Formula & Space group & Method & Shear modulus [GPa] & Young's modulus [GPa] & experiment \\
\hline
titanium vanadium tungsten boride TiVWB$_3$ & No. 31 & r²SCAN & 235 & 554 & - \\
Ru3Rh & P63/mmc & r²SCAN & 196 & 488 & - \\
magnesium vanadium oxide MgV$_2$O$_3$ & No. 71 & r²SCAN+U & 109 & 272 & - \\
strontium rhodium oxide Sr$_2$RhO$_5$ & No. 33 & r²SCAN & 49 & 124 & - \\
MnGeSbO$_6$ & No. 31 & r²SCAN+U & 86 & 220 & - \\
Ba$_3$Sc$_2$V$_2$As$_2$O$_5$ & No. 139 & r²SCAN & 51 & 129 & - \\
Mo$_3$C$_2$H & No. 187 & r²SCAN & 210 & 519 & - \\
rubidium titanium telluride RbTiTe$_2$ & No. 15 & r²SCAN & 6 & 16 & - \\
cesium zirconium fluoride CsZr$_3$F$_{13}$ & No. 186 & r²SCAN+rVV10 & 25 & 62 & - \\
Pb2TiVO6 & I4mm & r²SCAN+rVV10 & 45 & 111 & - \\
tungsten silicide W$_2$Si & No. 140 & r²SCAN & 145 & 375 & - \\
chromium tungsten oxide Cr$_2$WO$_6$ & No. 60 & r²SCAN+U & 88 & 228 & - \\
CoFe$_2$GeTe$_2$ & No. 160 & r²SCAN & 13 & 35 & - \\
NiPd3Si4 & P21/m & r²SCAN & 70 & 185 & - \\
barium ruthenium oxide Ba$_2$Ru$_3$O$_8$ & No. 12 & r²SCAN & 31 & 86 & - \\
manganese monoxide (MnO) & No. 194 & r²SCAN+U & 32 & 89 & MnO (Fm-3m): Young's modulus 176 GPa (polycrystal, 298 K); MnO (rock salt, Fm-3m): shear modulus 68.49 GPa (296 K, Hill average of single-crystal constants, pulse ultrasonics) \\